Fe3Co4Ge (space group P4/mmm) / DFT (r2SCAN) / D_calc: 8.56 g/cm3 / decomposition energy (negative if stable): 6 meV per atom / cohesive energy: 4.80 eV/atom / D(EF): 0.24 per eV per atom
monoclinic Cs2LiMnCl6 (space group C2/m) / r2SCAN+U+rVV10 / ΔEf: -1.92 eV/atom
tetragonal Zn2BeCrN4 (space group I-4) / DFT (r2SCAN) / volume: 10.1 Å^3/atom
monoclinic diamminedichloronickel(II) (space group C2/m) / HSE06+D3 / magnetization M: 0.00 μB/atom
orthorhombic K2PdS2 (space group Immm) / DFT (r2SCAN) / D_calc: 3.42 g/cm3 / decomposition energy (negative if stable): -71 meV per atom / cohesive energy: 3.42 eV/atom
orthorhombic AgCd2InSe4 (space group Pmn21) / r2SCAN+rVV10 / ΔEf: -0.61 eV/atom
B35 CoSn / DFT (r2SCAN) / bulk modulus K: 144 GPa
tetragonal ZnCoSe2 (space group P-4m2) / DFT (r2SCAN) / D_calc: 5.34 g/cm3 / decomposition energy (negative if stable): 4 meV per atom / cohesive energy: 3.39 eV/atom
orthorhombic V2AlB6 (space group Cmmm) / DFT (PBE) / magnetization M: 0.00 μB/atom
orthorhombic KY2NiO5 (space group Pnma) / r2SCAN+U / computed lowest direct bandgap: 0.91 eV
orthorhombic Be2OF2 (space group Cmc21) / DFT (r2SCAN) / D_calc: 2.72 g/cm3 / decomposition energy (negative if stable): 47 meV per atom / cohesive energy: 5.69 eV/atom
Cs5CuSe3 (space group Pmm2) / DFT (PBE) / ΔEf: -0.93 eV/atom
PuNi3-type GdFe3 / DFT (PBE) / D_calc: 8.76 g/cm3 / decomposition energy (negative if stable): -2 meV per atom / cohesive energy: 4.67 eV/atom / D(EF): 1.08 per eV per atom
CrHfN2 (space group I41/amd) / DFT (r2SCAN) / magnetization M: 0.72 μB/atom
triclinic La(SO4)I (space group P-1) / BEEF-vdW / computed bandgap energy: 1.64 eV
orthorhombic Y3AsTe2Cl2 (space group Cmmm) / r2SCAN+rVV10 / magnetization M: 0.00 μB/atom